DFT results

| crystal | space group | theory | remark | formation energy per atom [eV atom⁻¹] |
|---|---|---|---|---|
| In3 Mg1 Pd2 | P6/mmm, no. 191 | PET-OMat-S (machine-learned potential) | - | -0.2 |
| Cu2 Ge1 S2 Se1 Te1 Zn1 | Cm, no. 8 | WC | doubtful: it includes the strain energy of another functional's geometry | -0.3 |
| ordered LiTa₁.₅Nb₁.₅O₈ | C2, no. 5 | rev-vdW-DF2 | doubtful: it includes the strain energy of another functional's geometry | -2.8 |
| Cr2 Cu1 Mn1 N1 | P4/mmm, no. 123 | r²SCAN | - | -0.1 |
| Zr8MgAl | P4/m | HSE06 | - | -0.1 |
| ordered GaP₀.₅As₀.₂₅Sb₀.₂₅ | P3m1, no. 156 | SG4 | - | -0.2 |
| Br3 Hg1 Li1 | C2/m, no. 12 | HSE06+D3(BJ) | - | -1.2 |
| As1 Bi3 Ga3 In1 | Amm2, no. 38 | r²SCAN | - | -0.1 |
| N1 Sc6 Sn2 | Fm3̄m, no. 225 | LDA | - | -1.0 |
| ordered CsHgBrI₀.₅Cl₁.₅ | Pm, no. 6 | PBEsol+D3(BJ) | doubtful: it includes the strain energy of another functional's geometry | -1.3 |
| Ti2NbMoN4 | P-6m2 | optB88-vdW | doubtful: it includes the strain energy of another functional's geometry | -1.3 |
| ordered CsPbBr₀.₅Cl₂.₅ | Cm, no. 8 | r2SCAN+SOC | - | -1.7 |
| Ca1 Cu2 Se2 | P3̄m1, no. 164 | HSE06 | - | -1.0 |
| Al3 As2 P1 | I4̄m2, no. 119 | PET-MAD-S 1.6 (machine-learned potential) | - | -0.6 |
| Rh2 Sb1 | P6₃/mmc, no. 194 | r²SCAN | - | -0.1 |
| Ni4 W1 | I4/m, no. 87 | r2SCAN+rVV10 | - | -0.1 |
| Mg3 N1 Zn1 | Pm3̄m, no. 221 | PBEsol | - | -0.3 |
| Ge9 Si5 | R3m, no. 160 | r2SCAN+rVV10 | doubtful: it includes the strain energy of another functional's geometry | 0.0 |
| ScIn5N6 | P3m1 | PET-MAD-S 1.6 (machine-learned potential) | - | -0.4 |
| S5 Sr4 Zn1 | I4/mmm, no. 139 | PBEsol | - | -1.8 |
| Al1 Sc2 Zr1 | P4/mmm, no. 123 | PBEsol | - | -0.2 |
| N1 W3 | P6₃22, no. 182 | PBEsol | - | -0.1 |
| Pt7 Ru1 | Fm3̄m, no. 225 | r²SCAN | - | 0.0 |
| ordered ScTe₀.₅Se₁.₅ | P4̄m2, no. 115 | HSE06 | doubtful: it includes the strain energy of another functional's geometry | -1.3 |
| Ag1 Pd1 Sr2 | P4/mmm, no. 123 | LDA | - | -0.4 |
| Au3SbSeTe3 | R3m | vdW-DF3-opt1 | - | 0.1 |
| Co1 Si1 Ti4 | I422, no. 97 | PBEsol | - | -0.5 |
| Cd6 N1 Si2 | Fm3̄m, no. 225 | r²SCAN | - | 0.5 |
| WAg2Ni | P4/mmm | r2SCAN+rVV10 | - | 0.8 |
| La1 Ni1 Ru1 Si2 | I4̄m2, no. 119 | TM | - | -0.9 |
| NbZrTa2Ge2 | I4mm | HSE06 | - | -0.6 |
| Hf1 Ir1 Nb1 Ti1 | F4̄3m, no. 216 | r2SCAN+SOC | - | -0.5 |